Calculated properties

At the LDA level, NbTaC2 (space group R-3m) shows a density of states within about 0.2 eV of the Fermi energy of 0.346 states/eV per atom and a ⟨vF⟩ of 7.364 10⁵ m/s.
At the PBE level, BaHfPBi (space group No. 160) shows a mean atomic volume of 29.0 Å³ per atom.
According to PBEsol, VAlO₃ (space group No. 161) (non-spin-polarized) (remark: doubtful: it includes the strain energy of another functional's geometry) has a ΔE with respect to the FM-initialized state of 529.0 meV per V atom.
At the PET-OMAD-S (machine-learned potential) level, In₂PAs (space group No. 115) (remark: without LO-TO splitting) shows a top zone-centre optical mode of 297 cm^-1.
At the HSE06@PBE level, an atomically thin sheet of InGaS₂ (in the unit cell of InGaSe₂) shows a calculated E_gap of 1.71 eV.
According to PET-OMat-S (machine-learned potential), Co₃Au (space group No. 221) (under uniaxial strain of +1.5% in the [111] direction) has a mean atomic volume of 12.8 Å³ per atom.
According to PBEsol, an atomically thin sheet of BSb (boron antimonide) has a calculated smallest valence-to-conduction band gap at the same k-point of 0.316 eV.
At the HSE06@PBE level, an atomically thin sheet of InS (indium(II) sulfide) (in the unit cell of InSe) shows a calculated smallest valence-to-conduction band gap at the same k-point of 1.765 eV.
According to PBE, NbTiV₂Si₄ (space group No. 47) (under biaxial strain of +1% in the (010) plane) has a density of states within about 0.2 eV of the Fermi energy of 0.697 states/eV per atom.
According to PET-OMat-S (machine-learned potential), Mg₂CeLa (space group No. 225) (under biaxial strain of -1% in the (001) plane) has a ΔE vs. the undeformed cell of 0.471 meV/atom and an average in-plane stress (tensile positive) of -0.251 GPa.
At the PBE level, TiSi₂C₃ (space group No. 156) (remark: doubtful: it includes the strain energy of another functional's geometry) shows an enthalpy of formation of 0.44 eV/atom.
At the HSE06@PBE level, LiBiSn2O6 (space group R3) (at 4 GPa) shows a calculated smallest valence-to-conduction band gap at the same k-point of 4.030 eV.
According to PBEsol, HfZr₂NbO₈ (space group No. 10) has an enthalpy of formation of -3.26 eV/atom.
At the PET-OMat-S (machine-learned potential) level, PdCo₃Ge₄ (space group No. 6) shows a mean atomic volume of 14.1 Å³ per atom.
At the PBE level, Sc4Pt5Ni2Ge2 (space group Pbam) shows a net magnetic moment μ of 0.00 μB/atom.
According to PBEsol, Zr₂TlC (zirconium thallium carbide) (space group No. 194) (+3% biaxial (112̄0) strain at constant perpendicular cell length) has an average nearest-neighbour interatomic distance of 2.537 Å, a smallest first-neighbour distance of carbon of 2.298 Å and a maximum first-shell bond length around carbon of 2.333 Å.